First-principles data

H impurity at the coincidence interface of (111)-oriented Ir and (0001)-oriented Ti (one impurity atom per 1.02 nm², near-coincidence match of 16:13 surface cells, in-plane rotation 13.9°, misfit accommodated by straining the titanium 2.7% and 2.7%) was studied in r2SCAN (remark: this method missed its lab check; an idealized interface, with no sites tried inside the Ti; the interface's composition is only metastable; a lower structure may exist; the conductor would break within itself first), where its Δ(2γ_int) per solute atom in the Rice-Wang model, solute on the Ti fracture surface (negative = embrittling) equals -0.32 eV and its change in the Griffith work of interfacial separation due to the solute (solute on the Ti fracture surface) equals -0.05 J m-2.
Tetrakis(dimethylamido)hafnium adsorbed on a full inhibitor layer of methoxytrimethylsilane (bound by SiMe3(OMe) → SiC4H11O* + ½ H2; 2.7 per nm²) on clean W(110) surface (A = 1.48 nm² per cell) was studied in optB88-vdW//r²SCAN+rVV10 (remark: not checked against measurements), where its E_ads of the molecule (negative = bound) equals -0.80 eV.
Within LAK on r²SCAN geometries, an In atom (bonded to 6 O at 2.08 to 2.36 Å) in amorphous indium gallium zinc oxide with an atomic ratio of In:Ga:Zn = 3:1:2 (no defects, quench #6) (remark: such values missed their lab check, which had only other elements; a learned potential made the glass) is found to have a ¹¹⁵In quadrupolar coupling constant C_Q of 202 MHz.
Within transition-state theory on optB88-vdW//r²SCAN+rVV10, the reaction HfCl4 → HfCl3* + Cl* at a full inhibitor layer of 2,2,6,6-tetramethyl-3,5-heptanedione (enol) (bound by Hthd + OH* → C11H19O2* + H2O; 1.7 per nm²), less one molecule per cell, on a-HfO2 (6.7 OH/nm²) (supercell area 1.19 nm², p_gas = 10 Pa) (remark: not checked against measurements; one patch of a glass that a learned potential made; the product can fall back, so it assumes a further step that takes 1 s; with estimated vibrations) is found to have a log10 of the net rate per site in s⁻¹ at 150 °C, ignoring competing reactions of 2.5, a log10 of the net rate per site in s⁻¹ at 250 °C, ignoring competing reactions of 2.2 and a log10 of the net rate per site in s⁻¹ at 350 °C, ignoring competing reactions of 2.0.
Within ωB97M-V//ωB97X-D3(BJ), the dissociation of gaseous SiH2(NH2) into SiH2 and NH2 (remark: not checked against measurements) is found to have a BDE at 0 K of 3.35 eV.
Ge-Si bond breaking by H2O in the water-solvated Ge(GeH3)2(OH)-SiH3 cluster model of SiGe (+3 explicit H2O, pure H2O, direct, no adduct) was studied in ωB97M-V/SMD//B3LYP-D4 (remark: this method missed its lab check; the change with temperature is unreliable; ωB97M-V's barriers for Ge and SiGe are far above those from measured etch rates), where its Gibbs free energy barrier at 80 °C (largest rise from the reactants or any preceding minimum) equals 176.2 kJ mol⁻¹, its log10(k_Eyring/s⁻¹) per bond at 80 °C in pure water equals -13.2, its Gibbs free energy barrier at 160 °C (largest rise from the reactants or any preceding minimum) equals 189.4 kJ mol⁻¹ and its log10(k_Eyring/s⁻¹) per bond at 160 °C in pure water equals -9.9.
Within ωB97M-V/SMD//B3LYP-D4, the fourth transition state in the aqueous cleavage of the Si-O bond of SiF3-OSi(CH3)3 (a cluster model of a silylated oxide or low-k film) by OH⁻ (3 further explicit waters, etchant at 1 mol/L, associative path; at this point: Si-O breaks) is found to have a Si-O WBO (bond to leaving group) of 0.11, an IAO atomic charge at the Si centre of 1.97 e and an IAO charge q(O) of the leaving atom of -0.87 e.
Within ωB97M-V//ωB97X-D3(BJ), dissociative electron ionisation of an isolated WClBr molecule into WBr⁺, atomic chlorine and 2 outgoing electrons (remark: not checked against measurements; a ground state's spin is unsure) is found to have a thermochemical reaction threshold ΔE(0 K) of 12.36 eV.